DFT results

Task: estimate the PET-OMAD-S (machine-learned potential) result for Na₂CuCl₃ (P-3m1).
Answer: heat of formation -1.28 eV per atom

Task: estimate the DFT-HSE06 result for HfTiI₈ (P2).
Answer: computed direct band gap 2.005 eV

Q: What does DFT-PBE give for Zr₂N₂O (P2₁/m) (started as P-1)?
A: The mean atomic volume is 12.9 Å³/atom.

Q: What does vdW-DF-C09 give for CdSnSb₂ (P3m1) (+1% uniaxial strain along [0001])?
A: The density of states N(E) averaged over approximately EF ± 0.2 eV is 0.259 states/eV per atom, the E_strained − E_unstrained is 0.621 meV atom⁻¹ and the uniaxial tensile stress (negative in compression) is 0.543 GPa.

Q: What does PBE+rVV10L give for CuAu-ordered Ga₂PAs (P-4m2)?
A: The second-order elastic constant C33 is 114.3 GPa, the second-order elastic constant C44 is 57.79 GPa, the polycrystalline Poisson's ratio ν (Hill average) is 0.237, the Vickers hardness (empirical model) is 6.918 GPa, the polycrystalline longitudinal sound velocity is 5.352 km s⁻¹ and the isotropic aggregate VS is 3.142 km s⁻¹.

Q: What does DFT (LDA) give for Mg₆CdZnSe₈ (Cmmm) (+0.5% biaxial strain in the (100) plane)?
A: The longest Zn–X distance (X = first-shell neighbor) is 2.705 Å and the out-of-plane strain normal to (100) is -0.300 %.

Q: What does r²SCAN+rVV10 give for HfTi3N2 (Amm2)?
A: The density of states N(E) averaged over approximately EF ± 0.2 eV is 0.439 states/eV per atom.

Q: What does DFT-PBE give for PtCoNi₂Ge₂Si₂ (Pm) (-0.5% biaxial strain in the (010) plane)?
A: The mean atomic volume is 13.6 Å³/atom.

Q: What does HSE06@PBE give for YLuO₃ (P3m1) (+1.6% uniaxial strain along [0001])?
A: The computed direct band gap is 6.189 eV.

Q: What does DFT-PBEsol give for hcp La (P63/mmc)?
A: The softest optical mode frequency at q = 0 (negative if unstable) is 33.24 cm^-1.

Experimentally, unstrained Ni3N (P6322) has a = 4.622, c = 4.306 Å. Experimentally, unstrained Ni3N (hexagonal, P6322) has a density of 7.66 g/cm³.
Task: estimate the DFT-PBE result for Ni₃N (nickel nitride) (P6₃22) (+2% biaxial strain in the (0001) plane).
Answer: unit cell dimension a 4.701 Å, unit-cell parameter c 4.210 Å, ρ_calc 7.835 g/cm³, mean NN distance 1.891 Å, shortest center-to-vertex distance in the N coordination polyhedron 1.891 Å and longest N–X distance (X = first-shell neighbor) 1.891 Å

Q: What does PET-OMat-S (machine-learned potential) give for InAlSb2 (R3m)?
A: The VRH shear modulus G is 21.63 GPa, the Young's modulus (Voigt–Reuss–Hill average) is 55.66 GPa, the second-order elastic constant C11 is 76.97 GPa, the second-order elastic constant C12 is 29.77 GPa, the second-order elastic constant C13 is 24.08 GPa and the second-order elastic constant C33 is 81.58 GPa.

Q: What does DFT-PBEsol give for a 2D sheet of WS₂ (tungsten disulfide) (+0.75% uniaxial strain in its plane, at right angles to a shortest lattice vector) (remark: doubtful)?
A: The WF is 5.70 eV.

Q: What does PET-OMat-S (machine-learned potential) give for Fe5Pt2Ni3 (P2/m)?
A: The VRH shear modulus G is 84.42 GPa, the Young's modulus (Voigt–Reuss–Hill average) is 217.8 GPa, the polycrystalline Poisson's ratio ν (Hill average) is 0.290, the polycrystalline longitudinal sound velocity is 5.022 km s⁻¹, the isotropic aggregate VS is 2.733 km s⁻¹ and the Debye temperature ΘD from the average sound velocity is 391.9 K.

Q: What does DFT-PBE give for YFe₄Si₂ (Pmn2₁)?
A: The mean atomic volume is 13.5 Å³/atom.

Q: What does DFT-PBE give for CuAu-ordered AlGaAs₂ (P-4m2) (-3% biaxial strain in the (110) plane)?
A: The E_strained − E_unstrained is 15.18 meV atom⁻¹ and the avg. in-plane stress (+ = tension) is -3.513 GPa.

Task: estimate the MACE-MPA-0+D3(BJ) (machine-learned potential) result for Al2AsP (R3m).
Answer: mean atomic volume 21.4 Å³/atom

Task: estimate the PET-OMat-S (machine-learned potential) result for SrSi₂ (strontium disilicide) (P4₁32) (-4.5% biaxial strain in the (111) plane, other dimensions held).
Answer: softest optical mode frequency at q = 0 (negative if unstable) 85.01 cm^-1

Q: What does DFT-PBEsol give for ZnGaAlO₄ (Imma)?
A: The longest Ga–X distance (X = first-shell neighbor) is 2.001 Å.

Q: What does PET-OMAD-S (machine-learned potential) give for B3AsSb2 (P3m1)?
A: The second-order elastic constant C44 is 70.75 GPa, the polycrystalline Poisson's ratio ν (Hill average) is 0.215, the Vickers hardness (empirical model) is 12.02 GPa, the polycrystalline longitudinal sound velocity is 6.084 km s⁻¹, the isotropic aggregate VS is 3.665 km s⁻¹ and the Debye temperature ΘD from the average sound velocity is 475.0 K.

Task: estimate the DFT (LDA) result for Zr₃Sn₃N₈ (R3).
Answer: electron effective mass 0.28 m_e

Task: estimate the rSCAN result for rock salt hafnium nitride (Fm-3m).
Answer: density of states N(E) averaged over approximately EF ± 0.2 eV 0.302 states/eV per atom and average Fermi velocity 10.99 10⁵ m/s

Q: What does HSE06@PBE give for ZrS₂ (zirconium disulfide) (P2₁/c)?
A: The computed direct band gap is 1.991 eV.

Task: estimate the DFT-r2SCAN result for CsCl-type TiCu (started as P4/mmm).
Answer: average Fermi velocity 3.758 10⁵ m/s and maximum site-projected spin moment 0.724 μB

Q: What does DFT-HSE06 give for YGaInN₃ (P3m1)?
A: The computed bandgap is 2.35 eV.

Q: What does DFT-PBE give for HgSe₂ (Pa-3) (on the lattice of HgS2)?
A: The mean NN distance is 2.491 Å and the mean first-shell distance at the Se site is 2.355 Å.

Q: What does DFT-PBEsol give for Ba₃PbTa₂O₉ (P-3m1) (remark: doubtful)?
A: The unit-cell parameter c is 7.799 Å and the average nearest-neighbor distance at the 6-coordinate Pb site is 2.430 Å.

Task: estimate the DFT-PBEsol result for tetragonal ZrOS (P4/nmm) (-3% uniaxial strain along [110]).
Answer: mean transverse normal strain 0.797 %

Q: What does WC give for Sc₄AlN₅ (Immm) (+4.5% biaxial strain in the (001) plane) (remark: doubtful: the gap is so narrow that the bands may be crossed or inverted)?
A: The computed bandgap is 0.07 eV.

Q: What does r²SCAN+SOC give for MoSiC₂ (P3m1) (+1% biaxial strain in the (10-10) plane) (remark: doubtful: the average over energy may be far from the value at the Fermi level itself, and can even change the other way)?
A: The density of states N(E) averaged over approximately EF ± 0.2 eV is 0.281 states/eV per atom.

Q: What does SevenNet-l3i5 (machine-learned potential) give for SrSnN₂ (P4/nmm) (at 20 GPa)?
A: The mean atomic volume is 14.5 Å³/atom.

Q: What does DFT (LDA) give for Sn4S7Se (Cm) (-1% uniaxial strain along [001])?
A: The directional harmonic mean hole mass ⟨1/mh*⟩⁻¹ is 0.564 m_e, the E_strained − E_unstrained is 0.831 meV atom⁻¹ and the uniaxial tensile stress (negative in compression) is -1.225 GPa.